Simulation summary

Q: What does LDA give for an In substitutional on Pd (12-fold site) in Ni2PdGe2 in No. 1 (site fraction 1/6)?
A: The density of states within about 0.4 eV of the Fermi level is 0.449 states/eV per atom.

Q: What does r²SCAN give for an Au substitutional on Co in AlCu6Co in No. 166 (site fraction 1/4)?
A: The density of states within about 0.4 eV of the Fermi level is 0.332 states/eV per atom, the spin polarisation near the Fermi level is -12.02 %, the net spin moment of the cell is 5.581 μB and the largest spin moment on one atom is 1.879 μB.

Q: What does r²SCAN+SOC give for Al3Cu3NbTa in No. 99?
A: The density of states within about 0.4 eV of the Fermi level is 0.516 states/eV per atom.

Q: What does vdW-DF2 give for Ta7YSe4 in No. 44 (dopants on mutually distant sites)?
A: The density of states within about 0.4 eV of the Fermi level is 0.502 states/eV per atom.

Task: estimate the HSE result for Al5RhLa in No. 123.
Answer: density of states within about 0.4 eV of the Fermi level 0.230 states/eV per atom

Q: What does HSE give for a neutral Cr-on-Ga antisite in GaCr4Nb in No. 216 (24-site supercell)?
A: The density of states within about 0.4 eV of the Fermi level is 0.469 states/eV per atom, the spin polarisation near the Fermi level is 15.82 %, the net spin moment of the cell is 3.041 μB and the largest spin moment on one atom is 3.344 μB.

Task: estimate the rVV10 result for Sn2NbTe3SSe2 in No. 8.
Answer: density of states within about 0.4 eV of the Fermi level 0.514 states/eV per atom and energy of mixing from NbSn2S4Se2 and NbSn2Te4Se2 in the C2/m structure -19.45 meV/atom

Q: What does r²SCAN+SOC give for VZrN2 in No. 123?
A: The density of states within about 0.4 eV of the Fermi level is 0.433 states/eV per atom, the largest spin moment on one atom is 1.908 μB and the largest orbital moment on one atom, in size is 0.013 μB.

Task: estimate the HSE result for an As substitutional on Sn in Sn3Co2RuSc3 in No. 189 (site fraction 1/9).
Answer: density of states within about 0.4 eV of the Fermi level 0.280 states/eV per atom, spin polarisation near the Fermi level -4.79 %, net spin moment of the cell 7.056 μB and largest spin moment on one atom 1.801 μB

Task: estimate the vdW-DF2 result for a neutral Ag-on-Hf antisite in Ag3HfS4 in No. 215 (32-site supercell).
Answer: density of states within about 0.4 eV of the Fermi level 0.704 states/eV per atom

Task: estimate the GAM result for Sn6Cu5Co in No. 148.
Answer: density of states within about 0.4 eV of the Fermi level 0.458 states/eV per atom

Q: What does GGA-PBEsol give for neutral N at an interstitial site in FeZrBa2O6 in No. 139 (30-site supercell) (remark: doubtful: the cell isn't fully relaxed)?
A: The density of states within about 0.4 eV of the Fermi level is 0.330 states/eV per atom, the spin polarisation near the Fermi level is -55.06 %, the net spin moment of the cell is 8.181 μB and the largest spin moment on one atom is 3.450 μB.

Q: What does vdW-DF-cx give for Rh4IrV in No. 65?
A: The density of states within about 0.4 eV of the Fermi level is 0.852 states/eV per atom.

Q: What does HSE give for a neutral Mn-on-Mg antisite (next to 12 Mg) in BiMnMg14 in No. 187 (32-site supercell)?
A: The density of states within about 0.4 eV of the Fermi level is 0.391 states/eV per atom, the spin polarisation near the Fermi level is -9.92 %, the net spin moment of the cell is 12.25 μB and the largest spin moment on one atom is 4.616 μB.

Q: What does HSE give for a neutral Y-on-Ni antisite in NiYP in No. 194 (36-site supercell) (remark: doubtful: the average over energy may be far from the value at the Fermi level itself, and can even change the other way)?
A: The density of states within about 0.4 eV of the Fermi level is 0.353 states/eV per atom.

Task: estimate the BEEF-vdW result for InAuSc in No. 189.
Answer: density of states within about 0.4 eV of the Fermi level 0.465 states/eV per atom